{"compound": "Ir7Dy4Ge6", "space_group": "Im-3m", "method": "r2SCAN", "remark": "4f moments left out", "total magnetic moment per atom [μB per atom]": 0.00}
{"compound": "AlNiTeO6", "space_group": "Pc", "method": "derived from displacements and Berry phases for the dielectric response (r2SCAN+U)", "mean wavenumber of the polar vibrational modes [1/cm]": 395}
{"compound": "Heusler Co2MnSi", "space_group": "Fm-3m", "method": "r2SCAN+DMFT at 600 K with a fixed double counting, paramagnetic, with an assumed rate for phonons", "S(600 K) from paramagnetic DMFT [μV/K]": -25}
{"compound": "AlRe4Ti5", "space_group": "P4/m", "method": "r2SCAN", "mean atomic volume [Å³ per atom]": 15.2}
{"compound": "chalcopyrite SnMgSb2", "method": "r2SCAN with spin-orbit coupling", "signed inversion gap at the r2SCAN level (positive if normal, negative if inverted) [eV]": 0.63}
{"compound": "monoclinic double perovskite MoCaSr2O6", "method": "r2SCAN", "shear modulus [GPa]": 63, "Young's modulus E [GPa]": 162}
{"compound": "Mn3FeS6", "space_group": "R-3", "method": "Boltzmann equation in r2SCAN+rVV10", "remark": "without scattering by electrons or spins; metallic, and in good metals electrons carry most of the heat; the lattice part leaves out scattering by electrons, so may be too high", "highest-to-lowest directional ratio of lattice thermal conductivity κ_l at 300 K obtained by solving the BTE with r2SCAN force constants": 1.37, "lattice thermal conductivity along the least conductive direction at 300 K (BTE, r2SCAN) [W/(m K)]": 1.88, "κ_l,avg (300 K, phonon BTE, r2SCAN) [W/(m K)]": 2.34}
{"compound": "V4BaO9", "space_group": "P2/c", "method": "Boltzmann equation in r2SCAN+U", "remark": "without scattering by spins", "κ_lat anisotropy ratio (max/min) at 300 K from BTE calculations using r2SCAN with a Hubbard U correction": 2.40, "minimum over directions of the lattice thermal conductivity κ_l at 300 K from Boltzmann transport using r2SCAN with a Hubbard U correction [W/(m K)]": 1.86, "average lattice thermal conductivity at 300 K (r2SCAN+U) [W/(m K)]": 3.58}
{"compound": "MnNi3Ga", "space_group": "Cmmm", "method": "r2SCAN", "bulk modulus [GPa]": 175}
{"compound": "AlSe", "space_group": "R3m", "method": "r2SCAN+rVV10", "exfoliation energy per unit area [meV Å⁻²]": 14.3}
{"compound": "(100)-oriented Fe6BC surface", "space_group": "Pmc2_1", "method": "r2SCAN", "electron work function [eV]": 4.67}
{"compound": "BiTeO4", "space_group": "Cc", "method": "PBEsol", "total magnetic moment per atom [μB per atom]": 0.00}
{"compound": "TmSc(BO3)2", "space_group": "R-3", "system": "temperature: 300", "method": "Boltzmann equation in the hybrid HSE06", "orientationally averaged κ_ph at T = 300 K from the BTE with HSE06 force constants [W/(m K)]": 9.12, "lowest principal lattice thermal conductivity (LTC) at 300 K from an HSE06 phonon BTE calculation [W/(m K)]": 8.02, "highest-to-lowest directional ratio of lattice thermal conductivity κ_l at 300 K obtained by solving the BTE with HSE06": 1.21, "average phonon linewidth as a percentage of frequency at 300 K from a BTE calculation at the HSE06 level [%]": 1.57, "coherence fraction κ_C/κ_L at 300 K (HSE06, BTE) [%]": 3.31}
{"compound": "(112)-oriented MnSr2SbO6 surface", "space_group": "I4/m", "method": "r2SCAN", "γ_surf [J/m²]": 1.26}
{"compound": "BiTi8O7", "space_group": "Cmmm", "method": "Meep, on r2SCAN", "WGP extinction ratio at 248 nm [dB]": 16.5, "WGP transmission T (λ = 248 nm) [%]": 40}
{"compound": "GeSi7", "space_group": "P-43m", "method": "fully quasi-harmonic phonons in HSE06 (with r2SCAN's k-mesh correction)", "mean linear thermal expansivity at T = 300 K from fully quasi-harmonic HSE06 phonons [ppm/°C]": 3.0}